First-principles data

Calculations on the Rh + Rh system (two neutral atoms in free space) (head-on impact, CM-frame energies, lowest electronic state obtained) with scalar-relativistic LDA (remark: not checked against measurements) yield a distance of closest approach (at 1000 eV) of 0.691 Å and a distance of closest approach (at 3000 eV) of 0.4936 Å.
Calculations on the reaction benzotriazole → C6H4N3* + H* (by N-H scission, opening one of the surface's Si-O bonds) on methyl-terminated amorphous SiO₂ with residual OH (2.8 Si-CH₃ and 1.4 OH per nm²), a model of SiOCH (surface cell area 1.45 nm², p = 10 Pa) with transition-state theory on HSE06-D3(BJ)//r2SCAN+rVV10 (remark: r2SCAN+rVV10 missed its lab check on sticking probabilities; one patch of a glass that a learned potential made; the product can fall back, so it assumes a further step that takes 1 s; the slab may have a lower form; with estimated vibrations) yield a log10 of the net rate per site in s⁻¹, ignoring competing reactions (150 °C) of -24.1, a log10 of the net rate per site in s⁻¹, ignoring competing reactions (250 °C) of -22.4, a log10 of the net rate per site in s⁻¹, ignoring competing reactions (350 °C) of -21.2 and a log10 of the net rate per site in s⁻¹, ignoring competing reactions (450 °C) of -20.4.